| Crystal | Space group | Case | expt. | Theory | Remark | Formation energy [eV per atom] |
|---|---|---|---|---|---|---|
| Mg6W | Fm-3m | - | - | PET-OMAD-S (machine-learned potential) | - | 0.35 |
| SnAg2BaTeS2Se | P1 | - | - | DFT-LDA | doubtful: it includes the strain energy of another functional's geometry | -0.73 |
| Al6Pt2CaSr | Amm2 | - | - | DFT-LDA | doubtful: it includes the strain energy of another functional's geometry | -0.70 |
| VSnS2Se2 | C2/m | - | - | rev-vdW-DF2 | - | -0.56 |
| CoLiNa2H6 | Fm-3m | - | - | DFT (PBEsol) | - | -0.31 |
| Al5PtAgRh | P3m1 | - | - | WC | doubtful: it includes the strain energy of another functional's geometry | -0.52 |
| Ag3Ta5 | Cmm2 | - | - | r2SCAN meta-GGA | - | 0.18 |
| cesium fluorosilicate (Cs2SiF6) | Fm-3m | - | formation enthalpy = -2801 kJ/mol (298 K) | TM | doubtful: it includes the strain energy of another functional's geometry | -3.26 |
| Al2ScInN4 | I-4m2 | - | - | BLYP | doubtful: it includes the strain energy of another functional's geometry | -1.01 |
| Pb4CdTe5 | C2/m | - | - | DFT-LDA | doubtful: it includes the strain energy of another functional's geometry | -0.33 |
| FeRuZrGe | F-43m | - | - | RPA@r2SCAN | - | -0.44 |
| AlRu2Ta2 | P4/mbm | - | - | MACE-MPA-0 (machine-learned potential) | - | -0.25 |
| Sr3VN3 | Cmcm | - | - | DFT (PBEsol) | - | -1.02 |
| Ir2As3N | P21 | - | - | SevenNet-l3i5 (machine-learned potential) | doubtful: it relaxed to a cell whose proportions differ from the given one's by over 8% | 0.01 |
| CoZr3Si3 | C2/m | - | - | PET-OMat-S (machine-learned potential) | - | -0.91 |
| Ni2MgO3 | C2/m | - | - | DFT (PBEsol) | doubtful: the cell isn't fully relaxed | -1.39 |
| Th2NAsO | Cm | - | - | MACE-MPA-0+D3(BJ) (machine-learned potential) | - | -2.40 |
| CdBiSeS | R3m | - | - | HSE06 hybrid DFT | doubtful: it includes the strain energy of another functional's geometry | -0.27 |
| RuSn8 | P-62m | - | - | r2SCAN meta-GGA | - | 0.09 |
| Cd2MnO3 | P-3m1 | - | - | DFT (PBEsol) | - | -1.11 |
| AuUP2 | I4/mmm | - | - | DFT (PBEsol) | - | -0.55 |
| AuLa | Pnma | - | - | PET-OMat-S (machine-learned potential) | - | -0.85 |
| NbSi | P63/mmc | - | - | DFT (PBEsol) | - | -0.42 |
| TiHf3P4 | P-6m2 | P-6m2 atomic arrangement with 50% mixed pairs | - | TM | doubtful: it includes the strain energy of another functional's geometry | -1.33 |